Calculated properties

Task: estimate the r²SCAN+SOC result for the (100) facet of tetragonal InTeZr [#139] (t_film = 6.0 Å) (remark: doubtful: it includes the strain energy of another functional's geometry).
Answer: surface energy per unit area 1.0 J m⁻²

Task: estimate the PBEsol result for the (100) surface of La2Ni2Zn [Immm] (8.6 Å film).
Answer: surface energy per unit area 1.2 J m⁻²